| Formula | Case | Theory | Remark | Reaction energy ΔE for V_O (charge 0) + ½Cl2 → filled site (charge +1) with EF at the conduction band minimum (negative if favourable) [eV] | Reaction energy ΔE for V_O (charge +2) + ½Cl2 → filled site (charge +1) with EF at the conduction band minimum (negative if favourable) [eV] |
|---|---|---|---|---|---|
| chlorine incorporated in place of oxygen in an amorphous InGaZnO4 network quenched at 3 kelvin per picosecond | O site with d(O–Ga) = 1.84 Å and d(O–In) = 2.06, 2.12 Å in the defect-free cell | DD-PBE0 | a learned potential made the glass; not checked against measurements; one site in one model | -0.93 | -1.87 |